At the DFT-HSE06 level, Cu at the Mg position ($\mathrm{Cu_{Mg}}$) in cubic MgZn$_3$Se$_4$ [P$\bar{4}$3m] (an ordered alloy) (remark: less sure for a partly filled d or f shell; a charge may not be stable; the host's gap may be too narrow; this method missed its lab check) shows a transition level above valence band (+1/0) of 0.05 eV and a transition level below conduction band (+1/0) of 2.59 eV.
According to HSE06 on r2SCAN geometries, an Co atom inserted into amorphous In$_2$O$_3$ (mean over cells' lowest sites) (remark: not checked against measurements; a learned potential made the glass; charge or spin leaves the guest in some cells; an electronic state is unsure; a charge between them is left out, as it didn't stay on the guest; inside a band) has a transition level above valence band (+3/-1) of 2.22 eV.
At the DD-RSH-CAM level, Ag on Y's site in rhombohedral YOF [R-3m] (remark: less sure for a partly filled d or f shell; a lower state may be missing; the carriers may be the host's own; a charge may not be stable; the host's gap may be too wide) shows a transition level above valence band (-2/-4) of 7.80 eV and a transition level below conduction band (-2/-4) of 0.72 eV.
According to DFT-HSE06, interstitial Pt in alpha-Al2O3 [R-3c] (net spin 1 μB at charge -1 and 0 μB at charge -2, in a metastable form at charge -1) (remark: one charge is never the lowest (negative U)) has a transition level above valence band (-1/-2) of 4.46 eV and a transition level below conduction band (-1/-2) of 3.65 eV.
At the G0W0@r2SCAN + r2SCAN relaxation energies level, Ir at the Ga position ($\mathrm{Ir_{Ga}}$) in monoclinic GaAl$_7$N$_8$ [Cm] (an ordered alloy) (remark: spin-orbit coupling matters here, and is left out; less sure for a partly filled d or f shell; the host's gap may be too narrow; not converged with the cell's size; not checked against measurements) shows a transition level above valence band (+2/+1) of 1.77 eV.
According to HISS, P at the Si position neighboring a vacancy on the Si sublattice ($\mathrm{P_{Si}}$–$\mathrm{V_{Si}}$) in α-quartz SiO$_2$ [P3$_2$21] (net spin 2 μB at charge +1 and 1 μB at charge 0) (remark: this method missed its lab check) has a transition level above valence band (+1/0) of 3.10 eV and a transition level below conduction band (+1/0) of 5.87 eV.
At the dielectric-dependent range-separated hybrid r2SCAN level, Ge adatom on free-standing monolayer 2H-MoTe$_2$ (remark: such values missed their lab check) shows a transition level above valence band (+2/+1) of 0.39 eV, a transition level below conduction band (+2/+1) of 1.51 eV, a transition level relative to the vacuum level (+2/+1) of -5.01 eV, a transition level above valence band (+1/0) of 0.72 eV, a transition level below conduction band (+1/0) of 1.18 eV and a transition level relative to the vacuum level (+1/0) of -4.68 eV.
According to DFT-HSE06, Co at the As position ($\mathrm{Co_{As}}$) in monoclinic As$_2$Se$_3$ (on the 4e site with 3 Se neighbours at a mean 2.42 Å) (remark: less sure for a partly filled d or f shell; a charge may not be stable; this method missed its lab check) has a transition level above valence band (+2/0) of 0.28 eV and a transition level below conduction band (+2/0) of 1.76 eV.
According to r2SCAN+rVV10 with HSE06 band edges, interstitial C ($\mathrm{C_{i}}$) in rhombohedral Bi$_2$Se$_3$ (remark: a lower state may be missing; spin-orbit coupling matters here, and is left out; a charge may not be stable; this method missed its lab check) has a transition level above valence band (+4/+3) of 0.41 eV, a transition level below conduction band (+4/+3) of 0.39 eV, a transition level above valence band (+3/+2) of 0.42 eV, a transition level below conduction band (+3/+2) of 0.39 eV, a transition level above valence band (+2/+1) of 0.44 eV and a transition level below conduction band (+2/+1) of 0.37 eV.
According to DD-r2SCAN, substitutional Sb neighboring substitutional Se ($\mathrm{Sb_{Si}}$–$\mathrm{Se_{Si}}$) in Si (in its lowest form at each charge) has a transition level above valence band (+1/0) of 0.92 eV, a pressure coefficient of the transition level's height above the valence band (+1/0) of -6 meV/GPa and a pressure coefficient of the transition level's depth below the conduction band (+1/0) of -11 meV/GPa.
According to DD-r2SCAN, C at the O position neighboring Nb at the Zr position ($\mathrm{C_{O}}$–$\mathrm{Nb_{Zr}}$) in monoclinic ZrO$_2$ (in its lowest form at each charge) (remark: not checked against measurements) has a transition level above valence band (-1/-2) of 5.23 eV, a pressure coefficient of the transition level's height above the valence band (-1/-2) of 29 meV/GPa and a pressure coefficient of the transition level's depth below the conduction band (-1/-2) of -27 meV/GPa.
At the r2SCAN with HSE06 band edges + a hydrogenic model with r2SCAN's band mass level, Br at the Se position ($\mathrm{Br_{Se}}$) in cubic MgZn$_7$Se$_8$ [F$\bar{4}$3m] (an ordered alloy, on the 16e site with 3 Zn + 1 Mg neighbours at a mean 2.47 Å) (remark: the host's gap may be too narrow; this method missed its lab check) shows a transition level above valence band (+1/0) of 2.47 eV and a transition level below conduction band (+1/0) of 0.02 eV.
According to DFT-r2SCAN, P at the Si position neighboring vanadium at the Si position in 4H-SiC (in its lowest form at each charge) (remark: the pair may not be bound; not checked against measurements) has a transition level above valence band (+2/+1) of 0.46 eV, a pressure coefficient of the transition level's height above the valence band (+2/+1) of 8 meV/GPa and a pressure coefficient of the transition level's depth below the conduction band (+2/+1) of -6 meV/GPa.
According to DFT-HSE06, O_i in a-Ga-Zn-O (Ga:Zn = 5:1) (at a site where it rests at charge 0 as a peroxide ion, with O bonded to Ga at 1.98 Å, Zn at 2.02 Å, and O bonded to Ga at 1.89 Å, Zn at 2.06 Å) (remark: a learned potential made the glass; not checked against measurements, and a related check on crystals missed; one site in one model; includes a lasting rearrangement of the glass) has a transition level above valence band (0/-2) of 1.82 eV.
At the DFT-r2SCAN level, an Mo atom inserted into amorphous ZrO$_2$ (mean over cells' lowest sites) (remark: not checked against measurements; a learned potential made the glass; an electronic state is unsure; charge or spin leaves the guest in some cells) shows a transition level above valence band (+2/0) of 3.24 eV.
At the r2SCAN with HSE06 band edges + a polaron self-interaction correction level, K at the Sn position ($\mathrm{K_{Sn}}$) in ordered inverse spinel Zn$_2$SnO$_4$ [P4$_1$22] (remark: an unsure finite-size correction; the host's gap may be too narrow; the carriers probably lie mostly on the host's atoms) shows a transition level above valence band (-2/-3) of 2.27 eV and a transition level below conduction band (-2/-3) of 1.00 eV.
At the DFT-HSE06 level, CH on Se's site in free-standing monolayer 1T-ZrSe2 (remark: depends on the cell's size; one charge is never the lowest in HSE06 (negative U); such values missed their lab check) shows a transition level above valence band (+1/0) of 0.33 eV, a transition level below conduction band (+1/0) of 0.88 eV and a transition level relative to the vacuum level (+1/0) of -5.85 eV.
According to dielectric-dependent range-separated hybrid r2SCAN, F_S–V_S complex with both defects in the same S plane of free-standing monolayer 2H-WS$_2$ (remark: such values missed their lab check) has a transition level above valence band (+1/0) of 1.24 eV, a transition level below conduction band (+1/0) of 1.69 eV, a transition level relative to the vacuum level (+1/0) of -5.19 eV, a transition level above valence band (0/-1) of 2.27 eV, a transition level below conduction band (0/-1) of 0.66 eV and a transition level relative to the vacuum level (0/-1) of -4.16 eV.
At the DD-RSH-CAM level, interstitial Ta in Si2CN4 [Aea2] (remark: a lower state may be missing; spin-orbit coupling matters here, and is left out; less sure for a partly filled d or f shell; the carriers may be the host's own; a charge may not be stable; this method missed its lab check) shows a transition level above valence band (-1/-3) of 6.45 eV and a transition level below conduction band (-1/-3) of 1.01 eV.
According to DFT-HSE06, interstitial P ($\mathrm{P_{i}}$) in triclinic Ge$_4$SeS$_3$ [P$\bar{1}$] (an ordered alloy) (remark: a lower state may be missing; this method missed its lab check) has a transition level above valence band (+1/-1) of 0.26 eV and a transition level below conduction band (+1/-1) of 1.37 eV.
At the DFT-HSE06 level, vanadium at the Sn position in tetragonal rutile SnO$_2$ (in its lowest form at each charge) (remark: not checked against measurements) shows a transition level above valence band (+1/0) of 1.12 eV, a pressure coefficient of the transition level's height above the valence band (+1/0) of 3 meV/GPa and a pressure coefficient of the transition level's depth below the conduction band (+1/0) of 52 meV/GPa.
According to PBEsol on r2SCAN geometries, Pb interstitial in hydrogenated amorphous silicon nitride (a-SiN:H, 20 at.% H) (mean over cells' lowest sites) (remark: not checked against measurements; the glass is a bond-switching model; the guest binds to a flaw of the glass in some cells) has a transition level above valence band (+2/0) of 1.54 eV.
According to DFT-HSE06, Co on B's site in Al7BN8 [Cm] (an ordered alloy) (remark: less sure for a partly filled d or f shell; a charge may not be stable; the carriers may be the host's own; the host's gap may be too narrow; this method missed its lab check) has a transition level above valence band (-1/-2) of 4.88 eV and a transition level below conduction band (-1/-2) of 0.16 eV.
At the DFT-HSE06 level, Cd at the Ga position neighboring F at the N position ($\mathrm{Cd_{Ga}}$–$\mathrm{F_{N}}$) in GaN (in its lowest form at each charge) (remark: not checked against measurements) shows a transition level above valence band (+1/-1) of 3.09 eV, a pressure coefficient of the transition level's height above the valence band (+1/-1) of 0 meV/GPa and a pressure coefficient of the transition level's depth below the conduction band (+1/-1) of 39 meV/GPa.